DFT results

When O5 Sn1 W1 in I4mm (at 15 GPa) is calculated with HSE06@PBE, the calculated minimum vertical band gap is 3.375 eV.
We ran optB88-vdW on O9 Sn1 Sr3 Zr2 in Cmmm (at 12 GPa) and found that its calculated minimum vertical band gap is 4.302 eV.
When Li4PH in I41/a is calculated with HSE06@PBE, the calculated minimum vertical band gap is 2.357 eV.
When LiBiO3 in R3c is calculated with LDA, the calculated minimum vertical band gap is 0.742 eV. Measurements on LiBiO3 (Pccn) find an optical gap of 1.8 eV (diffuse reflectance).
When vacancy-ordered double perovskite Cs$_{2}$SnCl$_{6}$ is calculated with GW (G0W0@PBE), the calculated minimum vertical band gap is 5.150 eV. In the lab, it shows a band gap of 3.9 eV (vacancy-ordered double perovskite).
When Cd1 S1 in Cmcm is calculated with rev-vdW-DF2 (remark: doubtful: the gap is so narrow that the bands may be crossed or inverted), the calculated minimum vertical band gap is 0.910 eV. In experiments on Cd1 S1 (hexagonal, P63mc), the band gap is 2.42 eV.
We ran HSE06@PBE on Br4 Tl1 Y1 in Cmmm (uniaxial strain ε = +0.75% along [001]) and found that its calculated minimum vertical band gap is 3.969 eV.
When Mg2Zn2S3Se in P3m1 is calculated with HSE06, the calculated minimum vertical band gap is 2.999 eV.
We ran GW (G0W0@LDA) on antifluorite K$_{2}$Te and found that its calculated minimum vertical band gap is 3.523 eV.
We ran rSCAN on Be1 Lu2 P2 S1 in P-6m2 and found that its calculated minimum vertical band gap is 1.738 eV.
When ordered BiSbSe$_{1.5}$Te$_{1.5}$ in Cm (at 1.5 GPa) is calculated with PBE+D3(BJ) (remark: doubtful: the gap is so narrow that the bands may be crossed or inverted), the calculated minimum vertical band gap is 0.131 eV.
When ordered Sc$_{0.25}$In$_{0.75}$N in P3m1 (+0.8% (0001) biaxial strain) is calculated with HSE06, the calculated minimum vertical band gap is 1.579 eV.
When ordered In$_{0.5}$Ga$_{0.5}$P$_{0.5}$As$_{0.5}$ in P3m1 (uniaxial strain ε = +1.5% along [0001]) is calculated with HSE06@PBE, the calculated minimum vertical band gap is 0.934 eV.
When Cl3 I3 In1 Sb1 in P3 is calculated with GW (G0W0@PBE), the calculated minimum vertical band gap is 3.363 eV.
When Al3 Ga4 P7 in R3m (+1% (0001) biaxial strain) is calculated with PBE+D3, the calculated minimum vertical band gap is 1.558 eV.
We ran revPBE+D3(BJ) on ordered Cd$_{0.5}$Zn$_{0.5}$Te in P-4m2 and found that its calculated minimum vertical band gap is 1.020 eV.